First-principles data

LAK on r2SCAN geometries run on amorphous InGaZnO₄ quenched at 270 K/ps, Zn atom (bonded to 4 O; 3.81 Å from the defect) at interstitial H (charge -1; as H on metal; nearest metals Zn at 1.7 Å, In at 1.8 Å, Zn at 2.9 Å, Ga at 3.2 Å and In at 3.4 Å) (remark: such values missed their lab check; a learned potential made the glass; usually not the lowest form at this charge; includes a lasting rearrangement of the glass) finished: ⁶⁷Zn quadrupolar coupling constant C_Q = -18.9 MHz
r2SCAN+rVV10 run on SiO₂(101) (α-cristobalite, 4.9 single silanols/nm²), band of the Si-O stretch of OH bonded to Si (mixed with the bend of OH bonded to Si; motion of the slab's own bonds; one mode per cell) at the reacting site before the step O-H* + SiMe3Cl → O-SiMe2Cl* + CH4, supercell cross-section 1.6 nm² (remark: such values missed their lab check in r2SCAN+rVV10) finished: harmonic vibrational frequency = 907 cm⁻¹